Crystal, Symmetry, Case, Theory, Remark, Computed energy gap [eV], experimental value
MoGa6Al7Sb6As7S, "R3, no. 146", -, HSE06, -, 0.32, -
Tm3AlO6, "R-3, no. 148", -, r2SCAN, 4f levels left out, 5.37, -
K2Zn21Se22, "P1, no. 1", -, r2SCAN+rVV10, -, 1.49, -
FeNbO4 (iron(III) niobate), "I41md, no. 109", -, r2SCAN+U, -, 2.35, "FeNbO4 (phase not stated): optical gap 2.05 eV (indirect, photoelectrolysis quantum efficiency)"
Mn3Fe7Ge6, "P-62m, no. 189", -, r2SCAN, -, 0.00, -
ordered Sn0.75Ge0.25S2, "P2/m, no. 10", -, HSE06, -, 2.06, -
AuTaNb2O8, "C2/c, no. 15", -, r2SCAN, -, 2.14, -
Cs3MgI5, I4/mcm, -, HSE06, -, 4.51, -
Ba7Ca8Cu(O2)16, "P1, no. 1", -, PBE0, -, 3.08, -
HfAs2O7, Pa-3, -, HSE06, -, 5.99, -
sinhalite (MgAlBO4), -, -, HSE06, -, 8.25, -
AgGa5Se8, "P-4, no. 81", -, HSE06, -, 1.51, -
HgCd2O3, "R-3m, no. 166", -, G0W0 with spin-orbit coupling, -, 1.32, -
La4Sn2NF, "Pmn21, no. 31", -, r2SCAN, -, 0.00, -
LaNb3O6, "P63/mcm, no. 193", -, HSE06, -, 2.10, -
Y6PtCl10, "P-1, no. 2", -, HSE06, -, 1.11, -
TiBe2C2, Pnnm, -, r2SCAN, -, 0.00, -
ordered In0.5Ga0.5Te, "P-3m1, no. 164", -, HSE06, -, 0.87, -
KPbBiTeO6, P1, -, HSE06, -, 3.70, -
Sr3GeO4(O2), "Pbcn, no. 60", -, HSE06, -, 5.29, -
chopinite Mg3(PO4)2, P21/c, -, HSE06, -, 7.28, -
CsIr4GaAl2Ge, "P4/nmm, no. 129", -, r2SCAN+rVV10, -, 0.00, -
dysprosium pyrogermanate pyrochlore, -, -, HSE06, 4f levels left out, 5.16, -
Mg6Zn16InGaTe24, P1, no spin, HSEsol, -, 1.42, -
Ba2MgO2I2, "I4/mmm, no. 139", -, r2SCAN, -, 4.07, -
SrSiP2, "C2/c, no. 15", -, HSE06, -, 1.57, -
Sr4PdSe3, "Pm-3m, no. 221", -, HSE06, -, 2.27, -
ordered FeGa2.5Al0.5, "C2/m, no. 12", -, HSE06, -, 0.95, -
CeAl2N3, Cmc21, -, r2SCAN, -, 0.28, -
BaMg16Zn15Te32, "P1, no. 1", -, HSEsol, -, 2.48, -
K2VSbSe2S3, "P21/m, no. 11", -, an optimally tuned hybrid with spin-orbit coupling, -, 2.95, -
Cd14GeTe16, "I-42m, no. 121", -, HSE06, -, 1.53, -